[HSE06 on r2SCAN geometries] Ga-Zn-O in the amorphous phase (Ga:Zn at. ratio 1:1), Ga atom (bonded to 4 O; 2.98 Å from the defect) at interstitial H (charge -1; as H on metal; nearest metals Ga at 1.6 Å, Zn at 2.4 Å, Ga at 3.0 Å, Ga at 3.2 Å and Zn at 3.3 Å) (remark: such values missed their lab check; a learned potential made the glass; usually not the lowest form at this charge): nuclear quadrupole coupling constant C_Q of ⁷¹Ga = 21.5 MHz
[HSE06 on r2SCAN geometries] amorphous InGaZnO₄ (a-InGaZnO₄), Ga atom (bonded to 5 O; to 4 O without the defect; 3.14 Å from the defect) at an O vacancy (charge +2; the missing O was bonded to 2 In and 2 Zn; nearest metals Zn at 2.0 Å, In at 2.2 Å, In at 2.5 Å, Zn at 2.6 Å and Ga at 3.1 Å) (remark: such values missed their lab check; a learned potential made the glass; includes a lasting rearrangement of the glass): nuclear quadrupole coupling constant C_Q of ⁷¹Ga = 14.1 MHz
[HSE06 on r2SCAN geometries] amorphous In-Ga-Zn-O (In:Ga:Zn = 2:2:1), Ga atom (bonded to 5 O at 1.88 to 2.05 Å), defect-free quenched configuration #1 (remark: such values missed their lab check; a learned potential made the glass; the sign means little, as η is near 1): nuclear quadrupole coupling constant C_Q of ⁷¹Ga = -26.0 MHz
[HSE06 on r2SCAN geometries] In-Ga-O in the amorphous phase (In:Ga at. ratio 1:1), Ga atom (bonded to 4 O; 3.07 Å from the defect) at interstitial H (charge +1; as a hydroxyl; nearest metals Ga at 2.4 Å, Ga at 2.5 Å, In at 2.5 Å, In at 2.6 Å and Ga at 3.1 Å) (remark: such values missed their lab check; a learned potential made the glass): nuclear quadrupole coupling constant C_Q of ⁷¹Ga = 25.5 MHz